DFT results

| Compound | Symmetry | Case | Theory | CQ(¹⁴N) [MHz] | Local spin population from Voronoi analysis [electrons] |
|---|---|---|---|---|---|
| wurtzite AlN | P63mc | C on N's site next to Ga on Al's site, charge +1, spin 1, about C1 symmetry, nucleus: N with 4 Al at 1.85 to 1.93 Å, 3.14 Å from the atom with the most spin | r²SCAN on HSE06 geometries | 0.42 | 0.060 |